At the DFT-PBEsol level, Ca3O6Se [R-3, #148] shows a harmonic average of the effective mass of holes over crystal directions of 2.201 m_e, a G_VRH of 57.71 GPa, an E_VRH of 149.2 GPa, a c11 of 223.4 GPa and a c12 of 83.94 GPa.
According to MACE-MPA-0 (machine-learned potential), MnCoRhSn [Pmmm] has a formation energy from the elements of -0.19 eV atom⁻¹.
According to DFT-r2SCAN, Hf2Nb5 [R-3m, #166] has a calculated band gap of 0.00 eV.
According to DFT-PBEsol, HgMg2Se2Te2Zn [Pmm2, #25] has a formation energy from the elements of -0.65 eV atom⁻¹.
At the HISS+SOC level, Ta2TiW [P4/mmm, #123] shows a calculated band gap of 0.00 eV.
At the DFT-PBEsol level, AgAsCl6Na [C2, #5] shows a bulk elastic modulus of 16 GPa.
At the rigid-ion Morse (force field) level, O4SiSn [Cmmm, #65] (+1% biaxial strain in the (010) plane) shows a strain energy E_s of 4.223 meV/atom and a ⟨σ_∥⟩ (tension positive) of 6.569 GPa.
According to rSCAN, Li2Ti [P6/mmm, #191] has a mean atomic volume of 16.9 Å^3/atom.
According to DFT-r2SCAN, BeHgS3Zn [Imm2, #44] (+1.5% biaxial strain in the (100) plane) has a strain energy E_s of 3.966 meV/atom and a ⟨σ_∥⟩ (tension positive) of 2.146 GPa.
At the optB88-vdW level, Au2CuPS4 [I-4, #82] (remark: doubtful: the gap is so narrow that the bands may be inverted) shows a harmonic average of the effective mass of holes over crystal directions of 0.719 m_e.
According to DFT-PBEsol, PZn2 [C2/m, #12] has an electronic density of states near the Fermi level (within about 0.4 eV) of 0.291 states/eV per atom and a highest Γ-point phonon frequency of the simulation cell of 462.8 cm⁻¹.
At the DFT-r2SCAN level, zirconium monogermanide [Cmcm, #63] shows a lattice parameter along the a axis of 3.829 angstrom, a b-axis length of 10.14 angstrom, a c-axis length of 3.865 angstrom, a ρ_calc of 7.249 g/cm3, a mean NN distance of 2.684 angstrom and a shortest Zr nearest-neighbour distance of 2.735 angstrom.